DFT results

r2SCAN+rVV10 run on adsorbate-free β-Si₃N₄(0001), surface Si atom (bonded to 3 N, and to O of the adsorbate; 0.3 Å below the adsorbate-free surface's top heavy atom) beside reacted HCOOH (split into OH (on Si) and CHO (on N and Si)), surface concentration Γ = 0.67 nm⁻² (remark: the surface is metastable, as it has a lower form; other products may be lower) finished: smallest bonded Si–N distance = 1.62 Å, maximum bond distance r_max(Si–N) = 1.79 Å, substrate–adsorbate bond distance d(Si–O) = 1.73 Å